DFT results

Formula & Symmetry & Case & Theory & Remark & Result \\
\hline
lone Cd atom on a substrate-free pristine InSe single layer & - & - & HSE06+rVV10 on r2SCAN+rVV10 geometries & not checked against measurements & penetration barrier through the sheet from the landing site 1.66 eV \\
polar orthorhombic (Pca21) ZrO2 with Ce on 6.25% of the cation sites, with the dopants filling adjacent cation planes in turn, normal to the polar phase's c axis & - & stress-free, Zr30Ce2O64 cell & LDA & not checked against measurements & Hill average of the bulk modulus, K$_H$ 223 GPa; modulus of rigidity (Hill average) 105 GPa \\
the reaction Nb(N(CH3)2)2* + H* → Nb(N(CH3)2)* + HN(CH3)2* on Si-terminated NbSi2(10-12) & - & - & r2SCAN+rVV10//rev-vdW-DF2 & this method puts whole depositions too far uphill & Δ$_r$E for separately adsorbed species 0.44 eV \\
reaction 2 Ru(acac)2(CO)2(g) + 8 H2(g) + 3 SiH4(g) → Ru2Si3(s) + 10 C2H4(g) + 4 CO(g) + 8 H2O(g) & - & acac: acetylacetonate & r2SCAN+rVV10//rev-vdW-DF2 & this method missed its lab check, putting depositions too far uphill & electronic energy of reaction 2.36 eV; Gibbs free energy of reaction at 200 °C and 1 bar partial pressure of each gas -4.08 eV; Gibbs free energy of reaction at 300 °C and 1 bar partial pressure of each gas -5.67 eV; Gibbs free energy of reaction at 400 °C and 1 bar partial pressure of each gas -7.21 eV \\
the gas-phase reaction MoOF4 + C6H5OH → MoO(OC6H5)F3 + HF & - & second reactant: a molecular model of a phenolic hydroxyl; surface modeled: an oxidised carbon mask, or a resist & ωB97X-D3(BJ) & - & Mo–F bond distance (reacting bond, first reactant) 1.84 Å; first-reactant Mayer bond order for the Mo–F bond that undergoes reaction 0.90; first reactant's Hirshfeld charge on molybdenum 1.13 e; H–O bond length (reacting bond, second reactant) 0.96 Å; Mayer bond index for the H-O bond that reacts in the second reactant 0.96 \\
a-In–Ga–Zn–O with cation ratio In:Ga:Zn = 2:3:1 & - & Ga atom (bonded to 4 O at 1.80 to 1.89 Å), pristine, quenched model 2 & r2SCAN & such values missed their lab check; a learned potential made the glass & ⁷¹Ga quadrupolar coupling constant C_Q -15.2 MHz; electric-field-gradient (EFG) asymmetry η 0.55 \\
gaseous WF5(OH) & - & name: pentafluoro(hydroxo)tungsten & binary-encounter-Bethe (BEB) theory on Hartree-Fock orbitals with an ωB97M-V threshold & not checked against measurements; Hartree-Fock's electronic state may differ from DFT's & maximum total ionisation cross section by electron impact 9.32 Å²; electron impact energy at maximum σ$_{ion}$ 124 eV \\
a-In–Ga–Zn–O with cation ratio In:Ga:Zn = 2:1:3 & - & interstitial H (charge +1) & r2SCAN & not checked against measurements; a learned potential made the glass; without the cell's charged background, about 0.2 eV higher per unit of positive charge; with the core hole its sign may differ; some sites include a lasting rearrangement of the glass & initial-state ΔE$_B$(O 1s) (mean for non-hydroxyl O within 4 Å of the defect, referenced to the same atoms in the defect-free cell, averaged over 8 sites) 0.08 eV; initial-state O 1s ⟨E$_B$(with defect) − E$_B$(without defect)⟩ over the same non-OH O atoms within 4 Å of the defect (minimum of 8 sites) -0.03 eV; initial-state O 1s BE shift (avg. over non-OH O within 4 Å of the defect vs. same atoms without it, max. of 8 sites) 0.18 eV \\
amorphous SiO2 with 4.1 OH per nm², carrying the product of O-H* + Mo(PhEt)2 → O-Mo(PhEt)(PhEt·H)* & - & reaction Mo(PhEt)(PhEt·H)* + H2 → Mo(PhEt·H)(H2)* + PhEt (with the co-reactant's H-H bond parted), cell footprint 1.45 nm², gas pressure set to 10 Pa & transition-state theory on ωB97M-V//r2SCAN+rVV10 & not checked against measurements; a lower path may exist; one patch of a glass that a learned potential made; the precursor's own reaction is doubtful; the slab has a lower form; with estimated vibrations & base-10 logarithm of the unimolecular rate constant from the adsorbed state in s⁻¹ at 250 °C -0.4 \\
Hf(NH2)Br adsorbed on Hf/N-terminated HfN(100) & - & - & rev-vdW-DF2 & the program warned about an electronic state & net Bader charge of the adsorbate -0.28 e; ΔΦ (after minus before adsorption) at one adsorbate per 1.03 nm² 0.16 eV; highest-frequency harmonic mode of the adsorbate 3397 cm⁻¹ \\
gaseous ZnCl2(PMe3) & - & - & PBE0-D3(BJ) & - & electric dipole moment 8.30 D; ε$_{HOMO}$ -7.41 eV; calculated H-L gap 6.63 eV; ZPVE 306.1 kJ mol⁻¹; standard entropy S° at 298 K 468 J/(mol K); harmonic wavenumber of the strongest infrared band 982 cm⁻¹ \\
Cu adatom on the Al-terminated (11-1) surface of C2/m CuAl & - & top atoms rearranged to the lowest-energy geometry found in the as-cut cell, unit cell with β = 125° & RPBE + transition-state theory with r2SCAN vibrations & the same calculation in r2SCAN missed its lab check on pure metals' adatoms; its lowest form is Cu on Al's site plus Al adatom; a lower form of the defect may exist; this form of the face wouldn't be stable in equilibrium; the path runs obliquely to this direction & log10 of the surface-defect hopping diffusivity in cm²/s at 300 °C, parallel to [1-10] -6.1; log10 of the surface mass-transport diffusivity δD (cm³/s) at 100 °C along [1-10], stoichiometric crystal -22.6; log10 of the surface mass-transport diffusivity δD (cm³/s) at 300 °C along [1-10], stoichiometric crystal -18.2; log10 of the surface mass-transport diffusivity δD (cm³/s) at 400 °C along [1-10], stoichiometric crystal -16.9 \\
Sb substituting for Si at the (211) twin boundary in C11b MoSi2 & - & one solute atom per 0.85 nm² & RPBE & not checked against measurements & effect of solute on work of separation, per solute atom, Rice-Wang (positive = cohesion-enhancing, negative = embrittling), ground-state solute site on either fracture surface -1.83 eV \\
As_2O≡Ga• centre near the interface of Al$_2$O$_3$ on Ga-terminated GaAs(001) & - & 0.5 Å into the GaAs from interface 2, the lower cation-terminated (001) face of GaAs against Al2O3, total charge 0, reaction: Ga• + H2 → Ga-H + H & LC-ωPBE & one path at one site in one model; the released atom ends up bonded, not free; not checked against measurements & energy of the initial state with respect to the neutral dangling bond plus free H$_2$ 0.30 eV; E$_{TS}$ relative to neutral DB + H$_2$(g) 0.95 eV; FS energy referenced to the separated reactants, neutral dangling bond and gas-phase H$_2$ -0.05 eV; reaction energy at infinite separation of reactants and products 1.07 eV \\
bare monoclinic-phase ZrO$_2$ (-111) substrate & - & Cl atom (bonded to Si, and to Zr of the surface) of intact adsorbed SiMe3Cl, at a coverage of 0.75/nm² & PBEsol ΔSCF on r2SCAN+rVV10 geometries & not checked against measurements; at best metastable, as a reacted form is lower & Cl 2p3/2 BE shift (ref. Si-bonded Cl in TMCS gas) -0.08 eV \\
surface-bound SiF$_2$I$_2$ on silicon-terminated Mo$_5$Si$_3$(110) & - & - & detailed balance with unit sticking on rev-vdW-DF2 & this method missed its lab check on binding energies & log10 of the rate constant for desorption in s⁻¹ at 200 °C 11.4; log10 of the rate constant for desorption in s⁻¹ at 300 °C 12.2; log10 of the rate constant for desorption in s⁻¹ at 400 °C 12.8 \\
bare Mo(110) vs. amorphous Si$_3$N$_4$ (4.3 nm⁻² NH$_2$, 4.3 nm⁻² NH) & - & initial uptake of tricarbonyl(cycloheptatriene)molybdenum after the inhibitor (dimethylamino)trimethylsilane (100 Pa; a layer with a one-molecule gap in each cell wherever it stays), precursor partial pressure 10 Pa & transition-state theory on r2SCAN+rVV10 (no better than guessing on published processes) & this method missed its lab check on sticking probabilities; first steps on ideal surfaces, not a film's selectivity; one patch of a glass that a learned potential made; the slab has a lower form; this approach missed its lab check on selectivity; uptake on Mo(110) may be too high & lg of the substrate-to-substrate uptake rate ratio, Mo(110) divided by Si$_3$N$_4$, T = 150 °C 13.5; lg of the substrate-to-substrate uptake rate ratio, Mo(110) divided by Si$_3$N$_4$, T = 250 °C 12.0; lg of the substrate-to-substrate uptake rate ratio, Mo(110) divided by Si$_3$N$_4$, T = 350 °C 11.0 \\
bond scission of adsorbed Ti(C$_2$H$_5$)Br$_3$ that gives TiBr$_3$* and C$_2$H$_5$* on the Al-terminated (110) surface of Al$_3$Ti & - & - & harmonic transition-state theory on r2SCAN+rVV10//rev-vdW-DF2 & the same calculation in rev-vdW-DF2 missed its lab check on barriers & log₁₀ of the forward rate constant k$_f$ (s⁻¹) at 200 °C 9.2; log₁₀ of the forward rate constant k$_f$ (s⁻¹) at 300 °C 10.0; log₁₀ of the forward rate constant k$_f$ (s⁻¹) at 400 °C 10.6 \\
gas-phase dissociative ionization e⁻ + InMe2(dmp) → InMe(dmp)⁺ + CH3 + 2 e⁻ & - & dmp: 3-dimethylaminopropyl & PBE0-D3(BJ)//ωB97X-D3(BJ) & not checked against measurements & thermochemical threshold at 0 K 7.58 eV \\
HfSiO4 & I41/amd & Y on Hf's site & r2SCAN with HSE06 band edges & a further charge may be stable; this method missed its lab check & max. stable charge state q 0.00 e; lowest stable charge state q -1 e \\
gaseous CuCl(C2Me2)⁺ & - & doublet, cation of: (2-butyne)chlorocopper & ωB97X-D3(BJ) & - & energy of zero-point vibrations 2.373 eV \\
monoclinic gallium(III) oxide & - & pair made of a Ga-site vacancy and a substitutional Sn impurity at the Ga site (V$_{\mathrm{Ga}}$–Sn$_{\mathrm{Ga}}$), global-minimum configuration found for each charge state & HSE06 & the supercell may bias an open shell's anisotropy; not checked against measurements & formation energy relative to the unstrained crystal at -1.5% hydrostatic volume strain, defect charge 0 42 meV; formation energy relative to the unstrained crystal at +1.5% hydrostatic volume strain, defect charge 0 -53 meV; change in defect formation energy at -2% biaxial strain in the (001) plane for charge state 0 -62 meV; change in defect formation energy at +2% biaxial strain in the (001) plane for charge state 0 64 meV; ΔE^f (q = 0, σ ∥ [100], ε = -1%) 36 meV; ΔE^f (q = 0, σ ∥ [100], ε = +1%) -30 meV \\
hydroxylated α-Al$_2$O$_3$(0001) surface with 15.3 bridging OH groups per nm² & - & Cl atom (bonded to Al; accepting 2 H bonds from O) of intact adsorbed AlMe2Cl, at a coverage of 0.73/nm² & r2SCAN ΔSCF on r2SCAN+rVV10 geometries & its lab check passed, but had no case like this & Cl 2p3/2 core-level binding energy (CLBE, from the surface's pre-adsorption vacuum level, aligned to one measured peak) 202.75 eV \\
wurtzite AlN with Er on 4.17% of the cation sites & - & stress-free, one quasi-random Al46Er2N48 cell & LDA & the same calculation in r2SCAN+rVV10 missed its lab check & thickness-mode electromechanical coupling coefficient kt² 8.9 % \\